Simulation summary

r2SCAN+rVV10//rev-vdW-DF2 predicts that the reaction N2H4* → 2 NH2* on Mo(321) precovered with 2.4 (Cp) per nm² (1.67 nm² cell) (remark: the same calculation in rev-vdW-DF2 missed its lab check on clean surfaces' barriers; the layer has a lower arrangement that the search missed) has an activation energy from the adsorbed reactant of 0.47 eV. RPBE//rev-vdW-DF2 gives *HCHO → *CH<sub>2</sub> + *O on Rh(111) predosed with fluorine to 11.9 atoms nm⁻² (supercell area of 1.01 nm²) (remark: the barrier may be too high, as the path starts above the reactants' lowest state; the layer rearranges into a higher form than its reference, and a lower one may exist) an activation energy from the adsorbed reactant of 3.64 eV, a transition-state energy relative to the separately adsorbed products of 2.34 eV, an E<sub>TS</sub> − E(gas-phase reactant) of 3.27 eV and a ΔE<sub>a</sub>,app (covered − clean), with gas-phase reference states of 2.49 eV.